Calculated properties

Within LAK + Landauer transport, Si at the Σ9 (114)[1-10] symmetric tilt boundary in face-centred cubic Rh (replacing Rh, 3.26 solute atoms per nm²) (remark: the same calculation in r2SCAN missed its lab check on pure metals' clean boundaries; may not be converged) is found to have an additional specific resistance due to the solute of 0.052 fΩ m², a resistance–area product (RA) of 0.451 fΩ m², a R̄ of 51.9 % and a Landauer conductance per unit area of 1.150 ×10¹⁵ S/m². Within r2SCAN meta-GGA, an O atom (bonded to 1 Ga and 2 Zn at 1.82 to 1.93 Å) in amorphous Ga-Zn oxide (Ga:Zn = 1:1) (defect-free, quenched sample 5) (remark: such values missed their lab check; a learned potential made the glass; the sign means little, as η is near 1) is found to have a ¹⁷O quadrupolar coupling constant C_Q of -3.87 MHz and an asymmetry parameter of the nuclear quadrupole interaction of 0.94. the reaction MoI4* + H* → MoI3* + HI* on Si-terminated Mo3Si(110) precovered with 14.8 H per nm² (1.35 nm² cell) was studied in RPBE//rev-vdW-DF2 (remark: the barrier may be far too high, as the path may not begin at the reactant's lowest pose; the layer rearranges into a higher form than its reference, and a lower one may exist; only an estimate, as no saddle converged), where its ΔΔE_TS (covered − clean, each vs. gas phase) equals 1.75 eV. the dissociation of adsorbed Hf(NH₂)F into adsorbed Hf(NH)F and H on the Hf/N-terminated HfN(100) surface was studied in rev-vdW-DF2 (remark: the barrier may be too low, as DFT didn't follow the whole path), where its TS N···H distance (bond cleavage) equals 1.43 Å, its magnitude of the imaginary frequency at the transition state in the rigid-slab approximation equals 1323 cm^-1, its net Bader charge of the adsorbate at the transition state equals -0.43 e and its ZPE difference between transition state and initial state equals -0.16 eV. [MoO₂(C₂HO₄)₂(H₂O)] (solvent: water) (distorted octahedral, singlet, ligand bound by 3 carboxyl O, protonated at carboxyl O ×2; ligand, in any protonation state: oxalate) was studied in B3LYP-D4/C-PCM with no outer waters, where its O–H bond length for the most positively charged H equals 0.981 Å, its zero-point energy correction equals 284.4 kJ/mol and its number of atoms coordinated to Mo equals 6. Within r²SCAN on HSE06 geometries, substitutional Hf on the Ga site in zinc-blende GaP (charge 0, spin 1/2, about D2 symmetry, nucleus: Ga with 4 P at 2.35 to 2.36 Å, 7.74 Å from the atom with the most spin, mean of 4 alike) (remark: the isotropic part lacks core polarization; in a test radical the isotropic part was over 25% off the all-electron value) is found to have a ⁶⁹Ga isotropic hyperfine coupling of 12.2 MHz and a b(⁶⁹Ga) (axial hf term, A∥ = a + 2b) of 0.47 MHz. Within BEEF-vdW on rev-vdW-DF2 geometries, an ordered monolayer of the carboxylic acid C11H5F17O2 (R-COOH → RCOO* + H*, R = 1H,1H,2H,2H-perfluorodecyl, H* on a surface anion) on bare α-Al2O3(1-102) (2.05 molecules per nm², 1 per cell) (remark: not checked against measurements) is found to have an energy change per molecule on reaction of the gas with the uncoated surface (negative if energy is released) of -3.30 eV. Within binary-encounter-Bethe (BEB) theory on G0W0 levels//ωB97X-D3(BJ), gaseous MgCl(NEtMe) (name: chloro(ethylmethylamido)magnesium) (remark: not checked against measurements) is found to have a peak position of the electron-impact ionization cross section of 68 eV. The N interstitial in Zn₄SeS₃ (P-43m) (ordered phase of the alloy) was studied in G0W0 from r²SCAN + r²SCAN relaxation energies (remark: a lower state may be missing; the host's gap may be too narrow; not converged with the cell's size; not checked against measurements), where its (0/-) acceptor level above the valence band equals 2.40 eV. Zr substituting for Al at the Σ3 (112)[1-10] symmetric tilt grain boundary in RhAl with the CsCl structure (area per solute atom of 0.87 nm²) was studied in r2SCAN meta-GGA (remark: not checked against measurements), where its impurity segregation energy at the most favourable site with respect to a substitutional lattice site in bulk RhAl (negative = exothermic) equals -0.66 eV. The removal of one surface atom as H2O(g) on hydroxyl-terminated bixbyite Y₂O₃(111) (3.1 bridging OH nm⁻²) with an additional 2.1 HCl nm⁻² adsorbed (surface area of 1.94 nm² per cell) was studied in HSE06//r²SCAN+rVV10 (remark: not checked against measurements; a rebuilt layer, which a real surface needn't reach; an upper bound), where its lowest-energy removal cost among the sites examined, any ligands taken off the surface equals 1.86 eV. Within a mean-field microkinetic model on r²SCAN+rVV10//rev-vdW-DF2 (worse than guessing on published processes), CoSi₂ growth on the Si-terminated CoSi₂(111) surface by thermal ALD with sequential pulses of Co(iPr-MeAMD)2 and then SiH₃Cl (doses: 10 Pa for 2 s then 100 Pa for 10 s, with 5 s purges, iPr-amd: N,N'-diisopropylacetamidinate) (remark: this model missed its lab check; growth from the precursor alone may be false; the precursor already loosens a ligand as it lands; the model has no sink for the precursor's carbon, so any that stays limits growth; some by-products' volatility is assumed; the precursor may be bound too weakly, as this method favours another spin; saturation is unsure, as dense layers rebuild the surface; no growth of CoSi2, with solid C favoured; that may be false, as this functional puts deposition too far uphill) is found to have a net GPC (Co, 300 °C) of 0.054 atoms/nm² and a net GPC (Si, 300 °C) of 0.11 atoms/nm². Within r2SCAN meta-GGA, Zn₂SnO₄ (P₄₁₂₂) with 12.5% Mo substitution for Zn (3.1×10²¹ cm⁻³) (dopants: neutral and periodic, site neighbors: 6 O, lattice: undoped r2SCAN, SOC: off) (remark: the same calculation in HSE06 missed its lab check) is found to have an electron optical mass of 0.661 m_0 and a Drude plasma frequency of 2.54 eV. Within binary-encounter-Bethe (BEB) theory on G0W0 levels//ωB97X-D3(BJ), gaseous AlClBr2 (name: dibromochloroaluminium) (remark: this method missed its lab check) is found to have a maximum of the total ionization cross section σ_ion(E) for electron collisions of 14.1 Å². Within HSE06 on r²SCAN geometries, a Zn atom (neighbours O at 1.87, 1.91, 2.03 and 2.05 Å; nearest metal Zn at 2.72 Å; 6.49 Å from the defect) at an O vacancy holding one H (charge 0; as H on metal; the missing O was bonded to 2 Ga and 1 Zn; nearest metals Ga at 1.8 Å, Ga at 1.9 Å, Zn at 3.3 Å, Ga at 3.3 Å and Ga at 3.3 Å) in a-Ga-Zn-O (cation ratio Ga:Zn = 2:1) (remark: a learned potential made the glass; the structure isn't a minimum in HSE06; it may ionize in a larger cell; this form is never the stable one in HSE06) is found to have a local s spin magnetization inside the PAW sphere of 0.003 electrons, an atomic p spin population (PAW sphere) of 0.002 electrons and a local d spin magnetization in the PAW sphere of 0.001 electrons. Within HSE06 hybrid DFT, a Zr atom (bonded to 7 O at 1.99 to 2.62 Å; 3.3 Å from the defect's centre; 1.5 Å into the orthorhombic Hf0.5Zr0.5O2 from the interface) at an O vacancy with added N (charge +5; 1.0 Å into the amorphous SiO2 from the interface) in a stack of orthorhombic Hf₀.₅Zr₀.₅O₂(100) film on an amorphous SiO₂ substrate (remark: one small model of the interface; the alloy is an ordered stand-in; includes a wider rearrangement of the stack; atoms move off their sites; the passivant doesn't stay bonded at the defect) is found to have a ground-state IAO charge of Zr of 1.63 e. Within HSE06 on r²SCAN geometries, 3C-SiC (F-43m) with Mg on 3.12% of the Si sites (1.5×10²¹ cm⁻³) (periodic array of neutral dopants, at the undoped r2SCAN lattice, no spin-orbit coupling) (remark: not checked against measurements) is found to have a doping-induced conduction band edge shift (aligned at the host cores) of 0.099 eV, a spectral weight retained by the conduction band edge of 98 %, a Mg share of the CB edge of 0.9 % and a CB edge exchange splitting (minority spin minus majority spin) of 0.005 eV. Within G0W0@ωB97X-D3(BJ)//ωB97X-D3(BJ), gaseous SiF(NH2)2 (name: diamidofluorosilicon) (remark: not checked against measurements) is found to have an electron binding energy of occupied level 13, numbered downward from the highest with degenerate levels taken together of 27.4 eV and an electron binding energy of occupied level 14, numbered downward from the highest with degenerate levels taken together of 36.4 eV. An In atom (bonded to 6 O at 2.08 to 2.29 Å) in a-In-Ga-O (cation ratio In:Ga = 3:1) (undefected host, quenched structure no. 5) was studied in r2SCAN meta-GGA (remark: such values missed their lab check, which had only other elements; a learned potential made the glass), where its ¹¹⁵In quadrupole coupling C_Q (eQV_zz/h) equals 296 MHz and its asymmetry parameter of the nuclear quadrupole interaction equals 0.89. Within ωB97M-V//r²SCAN+rVV10, the reaction O-HfCl3* + H2O → O-HfCl2(OH)* + HCl (co-reactant's ligand exchange; following O-H* + HfCl4 → O-HfCl3* + HCl; the grafted Hf is bonded to one O and one OH of the surface) on amorphous InGaZnO4 with 6.9 OH per nm² (1.16 nm² cell) (remark: r2SCAN+rVV10 missed its lab check on barriers; a higher saddle may lie on the way; one patch of a glass that a learned potential made; other bonds change too; the reference surface relaxed to a lower form; the saddle may be that of another motion) is found to have an E_a (relative to the adsorbed state) of 1.30 eV, a ΔE_TS with reactants at infinite separation as reference of -0.07 eV and an E_a,overall incl. desorption (largest energy increase from any state to a later one) of 1.54 eV. Within HSE06 ΔSCF on r²SCAN geometries, a Ga atom (with a share of the trapped electrons; neighbours O at 1.94, 1.96, 2.02 and 2.02 Å; nearest metal Ga at 2.42 Å; 3.49 Å from the defect) at an O vacancy holding one H (charge -1; as H on metal; the missing O was bonded to 3 Ga; nearest metals Ga at 1.9 Å, Ga at 2.0 Å, Ga at 2.2 Å, Ga at 3.0 Å and Ga at 3.2 Å) in amorphous Ga₂O₃ (a-Ga₂O₃) (remark: not checked against measurements; a learned potential made the glass; metals trap two of the electrons; without the cell's charged background, about 0.2 eV higher per unit of positive charge) is found to have a core-electron binding energy shift ΔCEBE of Ga 2p from the Ga mean in the defect-free film of -1.25 eV. N₂O* → NO* + N* on Pt(111) was studied in r²SCAN+rVV10//rev-vdW-DF2 (remark: not checked against measurements), where its reaction energy for separately adsorbed reactants and products equals -1.32 eV. A Si atom (in Cl4Si2; bonded to Cl and Si, and to 3 N of the surface) of reacted Si2Cl6 (split into Cl4Si2 (on N and Si) and 2 × Cl (on Si)) on bare (0001) face of beta-Si₃N₄ (at a coverage of 0.67/nm²) was studied in HSE06 ΔSCF on r²SCAN+rVV10 geometries (remark: its lab check passed, but had no case like this; the surface is metastable, as it has a lower form; other products may be lower), where its Si 2p3/2 binding energy (referenced to the vacuum level of the adsorbate-free surface, calibrated to one measured line) equals 108.56 eV and its Si 2p3/2 core-level shift with respect to the substrate line equals 1.74 eV. A Zn atom (bonded to 4 O; 2.57 Å from the defect) at interstitial H (charge -1; as a hydroxyl; nearest metals Zn at 2.5 Å, Zn at 2.6 Å, Zn at 2.7 Å, Zn at 2.8 Å and Zn at 2.9 Å) in a-Ga-Zn-O (cation ratio Ga:Zn = 1:5) was studied in r2SCAN meta-GGA (remark: not checked against measurements; a learned potential made the glass; metals trap two of the electrons, and in HSE06 such forms are almost never as stable as charge +1; includes a lasting rearrangement of the glass; without the cell's charged background, about 0.2 eV higher per unit of positive charge; with the core hole its sign may differ), where its initial-state Zn 1s core-level binding energy shift relative to the Zn average in the defect-free film equals 0.02 eV and its ΔE_B(Zn 1s, initial state) with respect to the same site in the defect-free cell equals 0.33 eV. Within PBEsol on HSE06 geometries, an N vacancy (charge +1; 6.2 Å into the GaN from the interface at the N face (000-1) of GaN; nearest its centre are Ga at 1.9 Å, Ga at 2.0 Å and Ga at 2.0 Å) in a stack of pseudomorphic Al₀.₂₅Ga₀.₇₅N/GaN(0001) (remark: atoms' shifts narrowly missed their lab check; one small model of the interface; the alloy is an ordered stand-in) is found to have a Ga 2p ΔBE due to the defect (initial state, single atom, r = 1.9 Å from the defect centre) of 0.90 eV, a defect-induced Ga 2p BE shift without final-state effects (mean of 2 atoms 2.0 Å from the defect center, lower signed value of the 2 site types there) of 0.91 eV, a defect-induced Ga 2p XPS binding energy shift in the initial-state approximation for the one atom of the higher-valued of 2 types located 2.0 Å from the center of the defect of 0.98 eV, a defect-induced N 1s BE shift without final-state effects (mean of 9 atoms 3.2 Å from the defect center, lower signed value of the 2 site types there) of 0.45 eV, a defect-induced N 1s BE shift without final-state effects (mean of 3 atoms 3.2 Å from the defect center, higher signed value of the 2 site types there) of 0.51 eV and a Ga 2p ΔBE due to the defect (initial state, single atom, r = 3.2 Å from the defect centre) of 0.32 eV. HCOOH(ads) on Ir(111) with an initial acetylacetonate coverage of 1.9 per nm² (1.61 nm² cell, acac: acetylacetonate) was studied in rev-vdW-DF2 (remark: this method missed its lab check on clean surfaces; the clean surface's cell may differ in width), where its change in adsorption energy relative to the clean surface (positive = weaker binding) equals -0.01 eV. the breaking of the Si-O bond in a cluster model of SiO₂, Si(OH)₂F-OSi(OH)₃, on reaction with HF₂⁻ in the aqueous phase (plus 6 explicit H2O, etchant conc. 1 M, proceeding associatively) was studied in ωB97M-V/SMD//B3LYP-D4 (remark: this method missed its lab check; the change with temperature is unreliable), where its ΔG‡ at 80 °C (maximum rise in G from the reactants or any prior minimum) equals 45.1 kJ/mol and its log₁₀(k_TST/s⁻¹) per bond (80 °C, [etchant] = 1 M) equals 6.2. the aqueous conversion of [Ba(C2H7O7P2)(H2O)6]⁺ (dodecahedral, singlet, ligand bound by 2 phosphoryl O, protonated at alcohol O and phosphoryl O ×3) to [Ba(C2H7O7P2)(H2O)5]⁺ (dodecahedral, singlet, ligand bound by 1 alcohol OH and 2 phosphoryl O, protonated at coordinated alcohol O and phosphoryl O ×3) (balanced by liquid water; ligand, in any protonation state: 1-hydroxyethane-1,1-diphosphonate) was studied in ωB97M-V/SMD//B3LYP-D4 with no outer waters (remark: not checked against measurements), where its standard Gibbs free energy change at 25 °C equals 2.2 kJ/mol. An In atom (bonded to 6 O; 3.81 Å from the defect) at an O vacancy holding two H (charge 0; as two H on metals; the missing O was bonded to 2 In and 2 Zn; nearest metals In at 2.1 Å, Zn at 2.2 Å, Zn at 2.4 Å, In at 2.8 Å and Zn at 3.0 Å) in a-In-Zn-O (cation ratio In:Zn = 1:2) was studied in HSE06 on r²SCAN geometries (remark: such values missed their lab check, which had only other elements; a learned potential made the glass; includes a lasting rearrangement of the glass), where its ¹¹⁵In quadrupole coupling C_Q (eQV_zz/h) equals -195 MHz. Within HSE06 hybrid DFT, substitutional Bi on the Al site in rhombohedral LaAlO₃ (ground-state configuration in each charge state) (remark: rough, as the host's stress is far from linear; it may have changed its form; not checked against measurements) is found to have a change in defect formation energy at -2% biaxial strain in the (001) plane for charge state +2, with the Fermi level at the VBM of 803 meV. Within DD-PBE0, interstitial H in amorphous In-Mg oxide (In:Mg = 5:1) (145-atom sample no. 3, Fermi level at the conduction band minimum, against ½H2) (remark: a learned potential made the glass; the activation energy is too high, to judge by measurements on In-Ga-Zn oxides) is found to have a combined formation (lowest) and long-range migration energy, E_f + E_b, in the +1 charge state of 0.24 eV. SiH₂I₂* dissociation to SiH₂I* + I* on the (10-12) face of Si-terminated NbSi₂ carrying 7.8 CH₃ per nm² (in-plane cell area 1.53 nm²) was studied in RPBE//rev-vdW-DF2 (remark: the surface itself rearranges; an adsorbed state may be short-lived; the saddle has no imaginary mode on a rigid slab; the layer rearranges into a higher form than its reference, and a lower one may exist; may include a further rebuilding of the surface; an earlier saddle may be higher), where its reverse E_a relative to isolated adsorbed products equals 1.95 eV.